Q: What does HSE06 give for Be substituting for Co in Co2B (space group I4/mcm) (1 in 16) (remark: doubtful: the cell isn't fully relaxed)?
A: The substitutional energy is -0.6 eV.

Q: What does r2SCAN+D3(BJ) give for a substitutional Ag impurity at the Cu site in RbK3Cu2As2 (space group Pm, No. 6) (1/8 substitution)?
A: The substitutional energy is -0.2 eV.

Task: estimate the r²SCAN result for S substituting for O (site 3 of 3) in Ta2Cr2O11 (space group R-3m) (1 in 22) (remark: doubtful: it includes the strain energy of another functional's geometry).
Answer: substitutional energy 2.4 eV

Q: What does HSE06 give for a substitutional S impurity at the Te site (next to 6 Bi) in SnGeBi2Te5 (space group R3m, No. 160) (1/20 substitution) (remark: doubtful: it includes the strain energy of another functional's geometry)?
A: The substitutional energy is 0.0 eV.

Q: What does r2SCAN+SOC give for Bi substituting for As (next to 3 Ga and 1 In) in InGaAs2 (space group Pmm2) (1 in 12)?
A: The substitutional energy is 1.1 eV.

Task: estimate the PBEsol result for V substituting for Sn in BaB2SnO6 (space group R-3) (1 in 4).
Answer: substitutional energy -1.4 eV

Task: estimate the vdW-DF-cx result for a substitutional Ti impurity at the Nb site (site 1 of 4) in Nb6WIr (space group Amm2, No. 38) (1/24 substitution) (remark: doubtful: it includes the strain energy of another functional's geometry).
Answer: substitutional energy 0.1 eV

Q: What does PET-OMat-S (machine-learned potential) give for S substituting for Te (site 2 of 5) in WMo3Se3Te5 (space group P1) (1 in 10) (remark: doubtful: it includes the strain energy of another functional's geometry)?
A: The substitutional energy is -0.9 eV.

Q: What does LDA give for a substitutional Se impurity at the Sb site in GaAlSb2 (space group C222, No. 21) (1/16 substitution) (remark: doubtful: it includes the strain energy of another functional's geometry)?
A: The substitutional energy is -0.4 eV.

Q: What does MACE-MPA-0 (machine-learned potential) give for a substitutional Hf impurity at the Cu site in wurtzite-stannite MgCu2SiS4 (1/8 substitution)?
A: The substitutional energy is 0.9 eV.

Q: What does LDA give for a substitutional Cl impurity at the F site in K3H2F (space group I4/mmm, No. 139) (1/9 substitution) (remark: doubtful: it includes the strain energy of another functional's geometry)?
A: The substitutional energy is 1.7 eV.

Task: estimate the HSE06 result for a substitutional Ag impurity at the Ir site in BaIrNiCu (space group R3m, No. 160) (1/8 substitution) (remark: doubtful: it includes the strain energy of another functional's geometry).
Answer: substitutional energy 0.3 eV